GGA-PBEsol gives CoGe2 (cobalt digermanide) in Cmce (biaxial ε_∥ = +1.5%, (001) plane) a wavenumber of the lowest-lying optical phonon at the Brillouin zone centre (negative if imaginary) of 109.2 cm-1.
PET-MAD-S 1.6+D3(BJ) (machine-learned potential) predicts that BiSb3S4F4 in Pm (remark: doubtful: the cell and its end members may not have kept one structure) has a mixing energy relative to BiSF and SbSF in the Pnma structure of 4.384 meV atom⁻¹.
BEEF-vdW predicts that NiSn in P63/mmc has a wavenumber of the lowest-lying optical phonon at the Brillouin zone centre (negative if imaginary) of 126.3 cm-1.
GGA-PBEsol gives ordered In0.5Ga0.5BiO4 in P-1 (remark: doubtful: the gap is so narrow that the bands may be crossed or inverted) a calculated bandgap of 0.04 eV.